Calculated properties

1. gaseous SiF(NH2)3, name: triaminofluorosilane: binary-encounter-Bethe (BEB) theory on G0W0 levels//ωB97X-D3(BJ) (remark: not checked against measurements) Maxwellian electron-impact ionization rate coefficient at Te = 2 eV 2.6e-16 m³/s, Maxwellian electron-impact ionization rate coefficient at Te = 3 eV 2.1e-15 m³/s, Maxwellian electron-impact ionization rate coefficient at Te = 5 eV 1.4e-14 m³/s, Maxwellian electron-impact ionization rate coefficient at Te = 10 eV 7.6e-14 m³/s
2. gaseous Ge(dmae)2, name: bis(2-dimethylaminoethoxo)germanium: binary-encounter-Bethe (BEB) theory on G0W0 levels//ωB97X-D3(BJ) (remark: not checked against measurements) Maxwellian electron-impact ionization rate coefficient at Te = 2 eV 1.4e-15 m³/s, Maxwellian electron-impact ionization rate coefficient at Te = 3 eV 9.3e-15 m³/s, Maxwellian electron-impact ionization rate coefficient at Te = 5 eV 5.3e-14 m³/s, Maxwellian electron-impact ionization rate coefficient at Te = 10 eV 2.6e-13 m³/s
3. gaseous SiCl2(NH2), name: amidodichlorosilicon: binary-encounter-Bethe (BEB) theory on G0W0 levels//ωB97X-D3(BJ) (remark: not checked against measurements) Maxwellian electron-impact ionization rate coefficient at Te = 2 eV 3.6e-16 m³/s, Maxwellian electron-impact ionization rate coefficient at Te = 3 eV 2.8e-15 m³/s, Maxwellian electron-impact ionization rate coefficient at Te = 5 eV 1.8e-14 m³/s, Maxwellian electron-impact ionization rate coefficient at Te = 10 eV 9.2e-14 m³/s
4. gaseous WCl5(OH), name: pentachloro(hydroxo)tungsten: binary-encounter-Bethe (BEB) theory on Hartree-Fock orbitals with an ωB97M-V threshold (remark: not checked against measurements) Maxwellian electron-impact ionization rate coefficient at Te = 2 eV 2.8e-16 m³/s